[r²SCAN] MgHf3Pt2 (#227): enthalpy of formation = -0.76 eV atom⁻¹
[r2SCAN+U+rVV10] NiNb2O6 (P42/mnm): enthalpy of formation = -2.60 eV atom⁻¹
[r²SCAN] RbSbSe2 (#2): enthalpy of formation = -0.82 eV atom⁻¹
[r2SCAN+rVV10] ScTe2 (Immm): enthalpy of formation = -1.15 eV atom⁻¹
[r²SCAN] Hf5Ge3 (#193), no spin: enthalpy of formation = -0.74 eV atom⁻¹
[r2SCAN+U] SrCr10O15 (Cmce): enthalpy of formation = -2.33 eV atom⁻¹
[r2SCAN+rVV10] HfBeTl (#63): enthalpy of formation = -0.05 eV atom⁻¹
[r2SCANh] Ca5Sb2Te2 (#64): enthalpy of formation = -1.55 eV atom⁻¹
[HSE06] MgCdTeS (P3m1): enthalpy of formation = -0.96 eV atom⁻¹
[r²SCAN] Ti4RuHg (P4/mmm): enthalpy of formation = -0.34 eV atom⁻¹
[r²SCAN] Pt7Sb (#225): enthalpy of formation = -0.10 eV atom⁻¹
[r²SCAN] Sc2SiTe (R-3m): enthalpy of formation = -1.07 eV atom⁻¹